Computed values

When a 2D sheet of 6R-PbI₂ [R3̄m] (1 layer) is calculated with PBE+D3(BJ), the ionization potential is 6.3 eV. We ran GGA-PBE on a cadmium-on-gallium substitution (Cd(Ga)) in GaSc₂N₃ [P3̄m1] (1 in 4) (remark: doubtful) and found that its net spin moment of the cell is 0.290 μB and its largest spin moment on one atom is 0.026 μB.